Computed values

rhombohedral Ba₃Sn₂Te₆ (0001) (space group R-3c, rhombohedral) by DFT-r2SCAN → surface energy 0.24 J/m²
hexagonal MnIrGa (0001) (space group P6₃/mmc, hexagonal) by DFT-r2SCAN → surface energy 1.37 J/m²